Within LAK on r²SCAN geometries, an O atom (bonded to 2 In and 2 Ga at 1.86 to 2.33 Å) in amorphous 3:1:1 indium-gallium-zinc oxide (melt-quench model no. 5, without defects) (remark: such values missed their lab check; a learned potential made the glass) is found to have a NQCC C_Q for ¹⁷O of -2.82 MHz.
Within LAK on r²SCAN geometries, an O atom (bonded to 3 Ga; 2.92 Å from the defect) (the higher in coupling of 2 such) at an O vacancy holding two H (charge +2; as one H on metal and a hydroxyl; the missing O was bonded to 3 Ga; nearest metals Ga at 1.8 Å, Ga at 1.9 Å, Ga at 2.3 Å, Ga at 3.0 Å and Ga at 3.7 Å) in amorphous form of Ga2O3 (remark: such values missed their lab check; a learned potential made the glass) is found to have a NQCC C_Q for ¹⁷O of 5.49 MHz.
Within HSE06 on r²SCAN geometries, an O atom (bonded to 2 In and 1 Ga; 2.48 Å from the defect) at interstitial H (charge -1; as a hydroxyl; nearest metals In at 2.4 Å, In at 2.5 Å, In at 2.5 Å, In at 2.9 Å and Ga at 3.2 Å) in amorphous In-Ga oxide (In:Ga = 2:1) (remark: such values missed their lab check; a learned potential made the glass; it may ionize in a larger cell; metals trap two of the electrons, and in HSE06 such forms are almost never as stable as charge +1; includes a lasting rearrangement of the glass) is found to have a NQCC C_Q for ¹⁷O of 5.85 MHz.
An O atom (bonded to 1 In and 3 Zn; to 4 Zn without the defect; 2.59 Å from the defect) at two interstitial H from a split H2 (charge 0; as one H on metal and a hydroxyl; the metals nearest to either H are Zn at 1.6 Å, Zn at 1.7 Å, Zn at 2.5 Å, Zn at 2.5 Å and In at 2.7 Å) in a-InZnO (In:Zn = 1:3) was studied in LAK on r²SCAN geometries (remark: such values missed their lab check; a learned potential made the glass; includes a lasting rearrangement of the glass), where its NQCC C_Q for ¹⁷O equals 2.80 MHz.
Within r²SCAN, an O atom (bonded to 2 In and 1 Ga; 2.68 Å from the defect) at an O vacancy holding one H (charge +1; as H on metal; the missing O was bonded to 3 In and 1 Ga; nearest metals Ga at 1.9 Å, In at 2.3 Å, In at 2.6 Å, In at 2.7 Å and Ga at 3.6 Å) in a-InGaO (In:Ga = 1:1) (remark: such values missed their lab check; a learned potential made the glass) is found to have a NQCC C_Q for ¹⁷O of 5.24 MHz and an asymmetry parameter of the nuclear quadrupole interaction of 0.56.
An O atom (bonded to 3 Ga; 3.36 Å from the defect) at an O vacancy (charge +2; the missing O was bonded to 1 Ga and 3 Zn; nearest metals Zn at 2.5 Å, Zn at 2.7 Å, Zn at 2.8 Å, Zn at 2.9 Å and Ga at 3.0 Å) in amorphous Ga-Zn oxide (Ga:Zn = 1:2) was studied in HSE06 on r²SCAN geometries (remark: such values missed their lab check; a learned potential made the glass; includes a lasting rearrangement of the glass), where its NQCC C_Q for ¹⁷O equals 6.35 MHz.
Within r²SCAN, an O atom (bonded to 1 In and 3 Ga; 3.94 Å from the defect) at interstitial H (charge -1; as a hydroxyl; nearest metals Ga at 2.3 Å, In at 2.7 Å, In at 2.8 Å, In at 3.1 Å and Ga at 3.2 Å) in amorphous 2:3:1 indium-gallium-zinc oxide (remark: such values missed their lab check; a learned potential made the glass; it may ionize in a larger cell; metals trap two of the electrons, and in HSE06 such forms are almost never as stable as charge +1) is found to have a NQCC C_Q for ¹⁷O of 2.88 MHz and an asymmetry parameter of the nuclear quadrupole interaction of 0.82.
Within LAK on r²SCAN geometries, an O atom (bonded to 2 Ga and 1 Zn; to 2 Ga and 2 Zn without the defect; 1.88 Å from the defect) at an O vacancy holding two H (charge +2; as one H on metal and a hydroxyl; the missing O was bonded to 3 Ga; nearest metals Ga at 1.8 Å, Ga at 2.0 Å, Ga at 2.2 Å, Ga at 3.1 Å and Zn at 3.6 Å) in a-GaZnO (Ga:Zn = 5:1) (remark: such values missed their lab check; a learned potential made the glass) is found to have a NQCC C_Q for ¹⁷O of 5.24 MHz.